With HSE06-D3(BJ)//r²SCAN+rVV10, we obtain for the etch step (*Si)GeHCl2 + H(g) → *Si• + GeH2Cl2(g) (H• breaking the last Ge-Si back bond, from the Ge side) on Si(111):H (1 H per top Si) (cell area 1.15 nm²) (remark: its k-points omit Γ, so the gap may be too wide) a calculated initial thin-slab band gap including surface states of 1.85 eV, a slab valence band maximum (VBM) including surface states, relative to vacuum, before reaction of -5.78 eV, a pre-reaction lowest unoccupied energy level of the slab with respect to vacuum of -3.93 eV, a calculated E_LUMO − E_HOMO of the reacted thin slab (surface states counted, any gas product removed) of 1.51 eV, a highest occupied eigenvalue of the reacted slab, referenced to the vacuum level, with no gas-phase products present of -5.30 eV and a vacuum-referenced energy of the slab's lowest unoccupied state after reaction and desorption of any volatile product of -3.78 eV.
Calculations on the reaction O-H* + O-Al(acac)2* → (O)2Al(acac)* + Hacac (later ligand exchange; following O-H* + Al(acac)3 → O-Al(acac)2* + Hacac; the grafted Al is bonded to one O of the surface) on amorphous SiO2 surface with 4.1 OH groups per square nanometer (cell area 1.45 nm²) with HSE06-D3(BJ)//r²SCAN+rVV10 (remark: one patch of a glass that a learned potential made) yield a calculated band gap of the thin slab before the reaction step (surface states included) of 4.62 eV, a highest occupied orbital energy E_HOMO of the unreacted slab (vacuum level at zero) of -6.59 eV, a lowest unoccupied energy level of the starting slab with respect to vacuum of -1.97 eV and a calculated band gap Eg of the thin slab with surface states at the transition-state geometry of 4.59 eV.